Q: What does PBE give for HfV2MoN4 (P2/m) (-1.6% (001) biaxial strain)?
A: The a-axis lattice constant is 4.883 Å, the unit cell dimension b is 2.840 Å, the c lattice constant is 5.600 Å, the density is 9.244 g/cm3, the ⟨dNN⟩ is 2.126 Å and the min. V–1NN distance is 2.119 Å.